HSE06, on r²SCAN+rVV10's cells run on Li11P2S9Cl3 in P1 finished: HSE06 band gap pressure coefficient = 16 meV per GPa, derivative of the HSE06 energy gap with respect to ln V = -0.46 eV
DFT-r2SCAN run on NiIr4 in Immm finished: modulus of rigidity (G) = 189 GPa, elastic modulus = 479 GPa
spin-polarised G0W0 from r²SCAN (with PBE+U's spin-orbit coupling added) run on Cd2CoO4 in Fddd, start: r²SCAN finished: Eg (r²SCAN+G₀W₀+SOC) = 1.65 eV, CBM exchange splitting Δex (G₀W₀/r²SCAN + SOC) = 0.00 eV, spin-orbit-corrected offset of the lowest empty d level above EC in single-shot GW starting from r2SCAN = 0.00 eV
r²SCAN+rVV10 run on TlCuTe in P63/mmc finished: crystal density = 8.07 g cm⁻³, decomposition energy ΔEd (compound minus competing phases) = 44 meV atom⁻¹, cohesive energy = 3.17 eV/atom, density of states at the Fermi level = 0.01 per eV per atom